Q: What does r2SCAN+rVV10 give for Cs2CaPuI6 (Fm-3m, No. 225)?
A: The magnetic moment at the Pu site is 5.59 μ_B.

Task: estimate the r2SCAN+rVV10 result for La4GeAsS2 (P2/m, No. 10).
Answer: CIELAB lightness 59, a* 2, b* coordinate in CIELAB colour space -4 and CIELAB chroma C* 4

Q: What does r²SCAN give for Sc6In2C (Fm-3m, No. 225)?
A: The modulus of elasticity in shear is 53.1 GPa, the Young's modulus of elasticity is 129 GPa, the negative ratio of transverse to axial strain is 0.22, the calculated density is 4.53 g/cm^3, the bulk modulus of elasticity is 76.4 GPa and the universal anisotropy factor A_U is 0.47.

Q: What does r2SCAN+rVV10 shifted to the HSE06 gap give for BaMnSbF (P4/nmm, No. 129)?
A: The calculated absorption onset energy minus bandgap is 0.01 eV, the energy at which direct absorption first reaches 10 per micrometre is 2.43 eV, the optical absorption coefficient for vertical transitions at a wavelength of 589 nm is 3.7 per μm and the ideal solar cell efficiency for a 0.5 μm thick absorber with direct absorption only is 30.4 %.

Q: What does r²SCAN give for Ba3Cu2Si4 (C2/m, No. 12)?
A: The imaginary dielectric function ε_2 (interband only) at 3 eV is 11 and the imaginary dielectric function ε_2 (interband only) at 5 eV is 7.9.

Q: What does r²SCAN give for La6InGe2 (Immm, No. 71)?
A: The ΔE_f is -0.6 eV atom⁻¹.

Q: What does r²SCAN give for Mg4Ir2GaSi (P-6m2, No. 187) (remark: metallic, and in good metals electrons carry most of the heat)?
A: The bulk/shear modulus ratio is 1.90, the longitudinal sound velocity v_L is 5.12 km/s, the transverse wave speed c_T is 2.85 km/s, the mean sound velocity v_m is 3.17 km/s, the Debye temp. is 367 K and the amorphous limit of the lattice thermal conductivity is 0.91 W/(m K).

Q: What does r²SCAN give for Ba2ScPd4Sb3 (P-4m2, No. 115)?
A: The Sc quadrupolar coupling constant C_Q (absolute value) is 18.9 MHz and the highest zero-field quadrupole resonance frequency of the Sc nuclei is 4.06 MHz.